Computed values

According to LDA, Ge substituting for Au in Au in Im-3m (1 in 32) has an average DOS within approximately ±0.4 eV of the Fermi level of 0.295 states/eV per atom. At the mBEEF level, NiAs-type SnCu in P63/mmc shows an average DOS within approximately ±0.4 eV of the Fermi level of 0.306 states/eV per atom.